| Formula | System | Theory | Remark | IP [eV] |
|---|---|---|---|---|
| ordered In<sub>0.5</sub>Ga<sub>0.5</sub>S<sub>0.5</sub>Se<sub>0.5</sub> | neutral S vacancy in a sheet, calculated in a cell of 36 atoms | DFT-r2SCAN | doubtful | 5.64 |